Computed values

When the (Cl_O–Ca_Zr) defect complex in monoclinic zirconia (charge -2, spin 1/2, on the O site with 3 Zr at a mean 2.09 Å, about C1 symmetry, nucleus: Zr with 7 O at 2.07 to 2.29 Å, 3.11 Å from the atom with the most spin) is calculated with HSE06 hybrid DFT (remark: hardly checked against measurements for such a metal; the orbital term is left out, and may be large; the isotropic part lacks core polarization), the axial hyperfine parameter b of ⁹¹Zr (defined by A∥ = a + 2b) is -7.39 MHz.

We ran rev-vdW-DF2 on Al(EtCp) adsorbed on Al-terminated NiAl(100) (remark: an adsorbate's ring lies on the surface, and has nearly left its metal) and found that its shortest Al_ads–Al_surf distance is 2.58 Å, its d_min(C–Al), adsorbate C to surface Al is 2.04 Å, its max. C-C bond length (adsorbate) is 1.57 Å and its Al–C bond length in the adsorbate is 2.00 Å.

We ran r2SCAN+rVV10 on an orthorhombic (Pca2_1) ZrO2(111) ferroelectric capacitor with Ru(0001) electrodes at zero bias (6 cation planes thick, hcp Ru strained to fit the film, abrupt single-domain model, polarization counted from cubic fluorite, with 1/2 N added for each outermost cation at its top interface, polarized toward the top interface, at the interface that the polarization points toward) (remark: not checked against measurements) and found that its Δz_max of the film's O beyond its outermost cations is 0.97 Å.

When H2 dissociation (H2* → 2 H*) on Ir(211) with 2.2 preadsorbed acac ligands per nm² (1.82 nm² cell, acac: acetylacetonate) is calculated with harmonic transition-state theory on RPBE//rev-vdW-DF2 (remark: it may split as it lands; the saddle is mainly another motion than the bond's breaking), the decadic logarithm of the forward rate coefficient in s⁻¹ at 200 °C is 7.9, the decadic logarithm of the forward rate coefficient in s⁻¹ at 300 °C is 8.5 and the decadic logarithm of the forward rate coefficient in s⁻¹ at 400 °C is 9.0.

When Ru_Ga in luzonite-type Ga0.75Al0.25As (alloy with an ordered atomic arrangement) is calculated with DD-RSH-CAM, the zero-phonon line for hole capture in charge state -1 is 1.11 eV, the relaxation energy for hole capture in charge state -1 is 0.21 eV, the mean phonon energy of the q → q + 1 hole-capture transition with q = -1 is 24 meV, the lower bound on the Huang–Rhys factor S for hole capture in charge state -1 is 9.1, the classical hole capture barrier from the configuration coordinate diagram (initial charge -1) is 0.94 eV and the photoluminescence peak energy for radiative recombination of a valence-band hole with the defect in charge state -1 is 0.90 eV.

We ran r2SCAN on HSE06 geometries on the (Sc_Si–Sc_Si) defect complex in 4H-silicon carbide (4H polytype, charge -1, spin 1/2, on the quasi-cubic site of Si and the quasi-cubic site of Si, about C1 symmetry, nucleus: C with 4 Si at 1.89 to 1.92 Å, 3.04 Å from the atom with the most spin) (remark: in a test radical the isotropic part was over 25% off the all-electron value) and found that its ¹³C Fermi contact term a is 7.76 MHz and its b(¹³C) (where A∥ = a + 2b) is 4.56 MHz.

When S bound to the Ta vacancy in hexagonal tantalum disilicide (No. 180) (S adjacent to 5 Si and 1 Ta) is calculated with r2SCAN meta-GGA, the minimum S-Si distance is 2.18 Å, the minimum S-Ta distance is 2.61 Å and the distance from S to the nearest ideal Ta lattice site (vacant) is 0.93 Å.

When Os diffusion via vacancies in tetragonal titanium trialuminide (No. 139) (starting from Os_Al + V_Al, lowest-energy pair with Os moved to the Ti site) is calculated with r2SCAN meta-GGA (remark: not checked against measurements; the host rearranges differently round the pair and the lone vacancy), the Eb(solute–vacancy), with Eb > 0 for attraction is 0.69 eV.

We ran RPBE on rescaled rev-vdW-DF2 geometries on Hf in place of one N atom 2.1 Å below the TiN(100) surface (Hf relaxes off the site) (remark: the same calculation in rev-vdW-DF2 missed its lab check on pure metals; metastable, as a structure with a displaced host atom lies over 1 eV lower) and found that its substitutional formation energy of Hf on the N site relative to bulk Hf and NH3(g) − 3/2 H2 is 10.87 eV and its impurity segregation energy, E(this site) − E(same site type 4.3 Å deep) is 0.45 eV.

When a Si vacancy near the interface of Al2O3 on 4H-SiC(0001) (3.3 Å into the 4H-SiC from interface 1, the Si face, (0001), of 4H-SiC against Al2O3, at a site bonded to 4 C) is calculated with TASK (remark: one site in one model; the same calculation in HSE06 missed its lab check), the thermodynamic transition level ε(-1/-2) relative to the 4H-SiC valence band maximum is 1.86 eV, the thermodynamic transition level ε(-2/-3) relative to the 4H-SiC valence band maximum is 2.37 eV and the thermodynamic transition level ε(-3/-4) relative to the 4H-SiC valence band maximum is 2.93 eV.

When an O atom (bonded to 1 In, 2 Ga and 1 Zn; 2.70 Å from the defect) at an O vacancy holding two H (charge 0; as two H on metals; the missing O was bonded to 2 In, 1 Ga and 1 Zn; nearest metals Zn at 2.1 Å, In at 2.2 Å, Ga at 2.3 Å, In at 2.4 Å and In at 3.3 Å) in amorphous phase of In-Ga-Zn-O with 1:2:1 cation stoichiometry is calculated with LAK on r2SCAN geometries (remark: such values missed their lab check; a learned potential made the glass), the nuclear quadrupole coupling constant C_Q of ¹⁷O is -2.60 MHz.

We ran r2SCAN+rVV10 with HSE06 band edges on interstitial Si in rhombohedral Bi2Te3 (R-3m) (remark: a lower state may be missing; this method missed its lab check) and found that its q_max (stable charge states) is 4 e and its minimum stable charge state is 0.00 e.

When a surface O atom (bonded to H and 2 La; accepting an H bond from O, donating an H bond to Cl; level with the adsorbate-free surface's top heavy atom) beside reacted SiHCl3 (split into Cl2HSi (on O) and Cl (on La)) on hydroxylated h-La2O3(0001) with 10.0 OH nm⁻² (at a coverage of 0.83/nm²) is calculated with r2SCAN on r2SCAN+rVV10 geometries (remark: one of several forms of this termination; the surface is metastable, as it has a lower form; other products may be lower; a little less sure, as it converged slowly), the q_Bader(O) with the core hole (hole charge included) is -0.83 e.

We ran harmonic transition-state theory on optB88-vdW//rev-vdW-DF2 on CC(O)O* dissociation into CO2* and C* on Rh(100) (remark: the same calculation in rev-vdW-DF2 missed its lab check on barriers) and found that its decadic logarithm of the forward rate coefficient in s⁻¹ at 200 °C is 10.0, its decadic logarithm of the forward rate coefficient in s⁻¹ at 300 °C is 10.7, its decadic logarithm of the forward rate coefficient in s⁻¹ at 400 °C is 11.1 and its 300 °C reverse rate constant per site at unit coverages, log10(k/s⁻¹) is 3.4.

We ran B2GP-PLYP-D3(BJ)//ωB97X-D3(BJ) on the gas-phase dissociation ScH(tBu)2 → Sc(tBu)2 + H (remark: not checked against measurements) and found that its dissociation energy at 0 K is 3.19 eV.

We ran r2SCAN+rVV10 on an orthorhombic (Pca2_1) Hf0.5Zr0.5O2(001) ferroelectric capacitor with Mo(110) electrodes at zero bias (8 cation planes thick, ordered alloy, bcc Mo strained to fit the film, abrupt single-domain model, polarization counted from cubic fluorite, with Mg in place of all the outermost cations and 1 O removed for each outermost cation at its top interface, polarized away from the top interface, planes counted from the interface that the polarization points away from) (remark: not checked against measurements; the film became distorted at an interface) and found that its mean net Bader charge on the cations of cation layer 1 is 1.69 e, its mean net Bader charge on the cations of cation layer 2 is 2.65 e, its mean net Bader charge on the cations of cation layer 3 is 2.67 e, its mean net Bader charge on the cations of cation layer 4 is 2.68 e, its mean net Bader charge on the cations of cation layer 5 is 2.68 e and its mean net Bader charge on the cations of cation layer 6 is 2.68 e.